According to DFT-r2SCAN, orthorhombic B₃InO₆ [Ibam] has a volumetric mass density of 4.37 g/cm3, a formation energy ΔE_cp relative to the most competing phases of 91 meV/atom and a cohesive energy E_c of 6.13 eV/atom.
At the a dielectric-dependent hybrid + spin-orbit coupling level, the Ba₀.₅Ca₀.₅Hf₀.₂₅Sn₀.₇₅O₃/KTa₀.₅Nb₀.₅O₃ interface, pseudomorphic on Ba₀.₅Pb₀.₅TiO₃(001) shows a valence band lineup (Ba₀.₅Ca₀.₅Hf₀.₂₅Sn₀.₇₅O₃ measured from KTa₀.₅Nb₀.₅O₃) of -0.480 eV, a calculated band gap of Ba₀.₅Ca₀.₅Hf₀.₂₅Sn₀.₇₅O₃ of 5.34 eV and a calculated band gap of KTa₀.₅Nb₀.₅O₃ of 3.32 eV.